With r2SCAN, we obtain for the (10-11) face of Zr2Nb4Mn7 (No. 166) a specific surface energy of 2.04 J m-2.
Calculations on BiSnCl5 (No. 2) with r2SCAN+rVV10 yield a total magnetic moment per atom of 0.00 μB/atom.
Calculations on Al2MoO5 (P-1) with r2SCAN yield a volume of 10.3 Å3/atom.
Calculations on the (100) surface of ScCoPdIn (P4/nmm) with r2SCAN yield a work function φ of 4.14 eV.
With r2SCAN+rVV10, we obtain for Co2GeTe5 (No. 10) a density of 7.06 g/cm3, a ΔE vs. competing phases of 6 meV/atom, an E_coh of 3.48 eV per atom and a D(E_F) of 0.06 per eV per atom.
Calculations on V4CrRh (No. 65) with r2SCAN yield a volume of 13.0 Å3/atom.
Calculations on PtSe (No. 166) with LDA yield an incompressibility of 79 GPa.
With r2SCAN0, we obtain for YAlB2O6 (No. 15) a total magnetic moment per atom of 0.00 μB/atom.
With r2SCAN+U, we obtain for Ag2VO(P2O7) (No. 14) a modulus of rigidity of 28 GPa and a tensile modulus of 75 GPa.
Calculations on ZrSn2O4 (No. 139) with HSE06 yield a computed band gap of 1.47 eV.
With r2SCAN, we obtain for the (102) face of Pd14InTe (No. 123) a specific surface energy of 1.47 J m-2.
With r2SCAN, we obtain for NaRh2NbO6 (No. 62) a total magnetic moment per atom of 0.00 μB/atom.